r2SCAN meta-GGA predicts that Hf$_4$Nb$_4$ZnIn [Cmmm] has a formation energy from the elements of -0.1 eV per atom. DFT (PBEsol) predicts that Al$_2$B$_3$As$_3$Sb$_2$ [Imm2] has a formation energy from the elements of 0.2 eV per atom.